Simulation summary

Calculations on PdPoCl2 (P2_1/m) with r²SCAN+rVV10 yield a 1L electron affinity of 5.62 eV, a layer thickness between outermost atomic planes of 6.54 Å, an interlayer distance in the bulk crystal of 7.31 Å and a shortest interlayer contact of 3.46 Å.
Calculations on MoO(OH) (P2_1/m) with r²SCAN+U+rVV10 yield a 1L electron affinity of 1.15 eV, a layer thickness between outermost atomic planes of 4.01 Å, a monolayer strain on release from the crystal of 0.2 %, an interlayer distance in the bulk crystal of 4.54 Å and a shortest interlayer contact of 1.45 Å.
Calculations on Hg2PBr (Pmma) with r²SCAN+rVV10 yield a 1L electron affinity of 5.73 eV, a layer thickness between outermost atomic planes of 10.58 Å, an interlayer distance in the bulk crystal of 7.00 Å and a shortest interlayer contact of 3.37 Å.
Calculations on ZnHPO4·H2O (P-1) with r²SCAN+rVV10 yield a 1L electron affinity of 1.12 eV, a layer thickness between outermost atomic planes of 11.93 Å, an interlayer distance in the bulk crystal of 11.63 Å and a shortest interlayer contact of 1.59 Å.
Calculations on CuTeSeCl (P2_1/c) with r²SCAN+rVV10 yield a 1L electron affinity of 4.26 eV, a layer thickness between outermost atomic planes of 2.83 Å, an interlayer distance in the bulk crystal of 5.20 Å and a shortest interlayer contact of 3.22 Å.
With r²SCAN+rVV10, we obtain for Sb2S6O21 (P-1) a 1L electron affinity of 4.16 eV, a layer thickness between outermost atomic planes of 13.25 Å, an interlayer distance in the bulk crystal of 12.10 Å and a shortest interlayer contact of 2.90 Å.
Calculations on C22H24Eu2O16 (P-1) with r²SCAN+rVV10 yield a 1L electron affinity of 5.97 eV, a net magnetic moment of the monolayer of 6 μB per formula unit, a layer thickness between outermost atomic planes of 12.63 Å, an interlayer distance in the bulk crystal of 9.27 Å and a shortest interlayer contact of 1.65 Å.
Calculations on InICl2 (C2/m) with r²SCAN+rVV10 yield a 1L electron affinity of 4.07 eV, a layer thickness between outermost atomic planes of 3.47 Å, an interlayer distance in the bulk crystal of 6.29 Å and a shortest interlayer contact of 3.78 Å.
With r²SCAN+rVV10, we obtain for tantalum(IV) selenide (Pm) a 1L electron affinity of 5.38 eV, a layer thickness between outermost atomic planes of 3.35 Å, a monolayer strain on release from the crystal of 0.0 %, an interlayer distance in the bulk crystal of 6.49 Å and a shortest interlayer contact of 3.73 Å.
Calculations on FeTa2S6 (Cm) with r²SCAN+rVV10 yield a 1L electron affinity of 4.69 eV, a layer thickness between outermost atomic planes of 3.01 Å, a monolayer strain on release from the crystal of 0.0 %, an interlayer distance in the bulk crystal of 6.11 Å and a shortest interlayer contact of 3.56 Å.
Calculations on C8H4O4Sn (C2) with r²SCAN+rVV10 yield a 1L electron affinity of 2.48 eV, a layer thickness between outermost atomic planes of 10.79 Å, an interlayer distance in the bulk crystal of 11.13 Å and a shortest interlayer contact of 2.40 Å.
Calculations on C4H2CuN2O2 (C2/c) with r²SCAN+rVV10 yield a 1L electron affinity of 4.44 eV, a layer thickness between outermost atomic planes of 6.40 Å, an interlayer distance in the bulk crystal of 7.40 Å and a shortest interlayer contact of 2.33 Å.
With r²SCAN+rVV10, we obtain for Na2CaP2S6·8H2O (C2/c) a 1L electron affinity of 1.94 eV, a layer thickness between outermost atomic planes of 4.42 Å, an interlayer distance in the bulk crystal of 6.03 Å and a shortest interlayer contact of 2.22 Å.
Calculations on molybdenum(IV) telluride (Cmce) with r²SCAN+rVV10 yield a 1L electron affinity of 3.90 eV, a layer thickness between outermost atomic planes of 3.59 Å, an interlayer distance in the bulk crystal of 7.25 Å and a shortest interlayer contact of 4.07 Å.
With r²SCAN+rVV10, we obtain for C14H14Br2N4Pb (P2/c) a 1L electron affinity of 3.57 eV, a layer thickness between outermost atomic planes of 5.61 Å, an interlayer distance in the bulk crystal of 6.74 Å and a shortest interlayer contact of 2.75 Å.